| formula | symmetry | system | method | remark | result |
|---|---|---|---|---|---|
| 4H-CSi | P6<sub>3</sub>mc | complex of O at the C position and N at the C position, 4H crystal, complex on hexagonal (h) and cubic (k) carbon sites, Q = 0, electron spin 1/2, roughly Cs geometry | r²SCAN on HSE06 geometries | this charge is never the stable one | summed spin population Σρ(C) 0.16 electrons; summed spin population Σρ(N) 0.08 electrons; summed spin population Σρ(O) 0.08 electrons; summed spin population Σρ(Si) 0.68 electrons |
| Si-I | - | complex of a N substitutional and a C substitutional, q = 0, S = 1/2, approximately C_3v symmetry | PBEsol on HSE06 geometries | sensitive to the k-mesh | summed spin population Σρ(C) 0.17 electrons; summed spin population Σρ(N) 0.01 electrons; summed spin population Σρ(Si) 0.81 electrons |